{"formula": "amorphous indium gallium zinc oxide with an atomic ratio of In:Ga:Zn = 4:2:3", "case": "Ga atom (with a share of the trapped electrons; neighbours O at 1.89, 1.92 and 1.92 Å; nearest metal Zn at 2.53 Å; 1.62 Å from the defect) at an O vacancy (charge 0; the missing O was bonded to 1 In, 1 Ga and 1 Zn; nearest metals Ga at 1.6 Å, Zn at 1.7 Å, In at 2.3 Å, In at 3.0 Å and Zn at 3.1 Å)", "xc": "HSE06 on r2SCAN geometries", "remark": "such values missed their lab check; a learned potential made the glass", "quadrupole coupling C_Q of ⁷¹Ga [MHz]": -17.9, "field-gradient asymmetry η": 0.73}
{"formula": "amorphous-phase InGaZnO4", "case": "Ga atom (bonded to 4 O; 2.83 Å from the defect) at an O vacancy holding one H (charge +1; as H on metal; the missing O was bonded to 2 Ga and 1 Zn; nearest metals Ga at 1.8 Å, Zn at 2.0 Å, Ga at 2.8 Å, In at 2.9 Å and In at 3.4 Å)", "xc": "r²SCAN", "remark": "such values missed their lab check; a learned potential made the glass; includes a lasting rearrangement of the glass; the sign means little, as η is near 1", "quadrupole coupling C_Q of ⁷¹Ga [MHz]": 17.9, "field-gradient asymmetry η": 0.94}
{"formula": "amorphous-phase Ga2O3", "case": "Ga atom (bonded to 4 O at 1.77 to 1.87 Å), sample 4, generated by quenching, no defect introduced", "xc": "LAK on r2SCAN geometries", "remark": "such values missed their lab check; a learned potential made the glass", "quadrupole coupling C_Q of ⁷¹Ga [MHz]": -25.4}
{"formula": "amorphous indium gallium zinc oxide with an atomic ratio of In:Ga:Zn = 1:3:2", "case": "Ga atom (neighbours O at 1.81, 1.85 and 1.85 Å; H at 1.64 Å; nearest metal Ga at 3.06 Å; 1.64 Å from the defect) at an O vacancy holding two H (charge 0; as two H on metals; the missing O was bonded to 2 Ga and 1 Zn; nearest metals Ga at 1.7 Å, Zn at 2.0 Å, Ga at 2.0 Å, Ga at 3.1 Å and In at 3.4 Å)", "xc": "LAK on r2SCAN geometries", "remark": "such values missed their lab check; a learned potential made the glass", "quadrupole coupling C_Q of ⁷¹Ga [MHz]": 8.7, "field-gradient asymmetry η": 0.24}